[r²SCAN] platinum dialuminide in Fm-3m, freestanding 2.29-nm-thick (110)-oriented thin film, 11 atomic layers: relaxed interlayer distance between layers 1 and 2 from the top = 1.990 Å, relaxed interlayer distance between layers 2 and 3 from the top = 2.081 Å, relaxed interlayer distance between layers 3 and 4 from the top = 2.086 Å
[r²SCAN] Os2Al3 in I4/mmm, freestanding 0.88-nm-thick (110)-oriented thin film, 4 atomic layers: relaxed interlayer distance between layers 1 and 2 from the top = 2.205 Å, relaxed interlayer distance between layers 2 and 3 from the top = 2.177 Å, relaxed interlayer distance between layers 3 and 4 from the top = 2.205 Å
[PBEsol] platinum in Fm-3m, freestanding 0.68-nm-thick (111)-oriented thin film, 3 atomic layers, with 7.5 Cl atoms/nm² adsorbed in an ordered layer on the top face: relaxed interlayer distance between layers 1 and 2 from the top = 2.299 Å, relaxed interlayer distance between layers 2 and 3 from the top = 2.297 Å
[r²SCAN] TaN in Fm-3m, free-standing 0.38 nm thick (111) film, 3 atomic layers, both faces Ta-terminated: relaxed interlayer distance between layers 1 and 2 from the top = 1.155 Å, relaxed interlayer distance between layers 2 and 3 from the top = 1.155 Å